DFT results

Si (space group Fd-3m), C on Si's site at the 90° Shockley partial, Burgers vector 1/6⟨112⟩, line along ⟨110⟩, glide plane (111), core structure: glide set, with the double-period reconstruction, one defect per 15.4 Å of line; HSE06 on r²SCAN geometries (remark: the same calculation in r2SCAN missed its lab check); segregation energy to the dislocation for charge state 0, sign chosen so that positive means attraction: 0.93 eV
GaAs (space group F4̄3m, no. 216), V_Ga at the Ga core of the 30° Shockley partial dislocation, Burgers vector 1/6⟨112⟩, line along ⟨110⟩, glide plane (111), core structure: glide set, with its core atoms paired along the line, one defect per 16.0 Å of line; r²SCAN (remark: this method missed its lab check in Si; includes the potential of a charged line, which depends on the cell); E_b to the dislocation (E_b > 0 attractive), E_F at midgap, q_core = -1, q_bulk = -2: 1.61 eV; segregation energy to the dislocation for charge state +1, sign chosen so that positive means attraction: 2.21 eV; segregation energy to the dislocation for charge state -1, sign chosen so that positive means attraction: 1.79 eV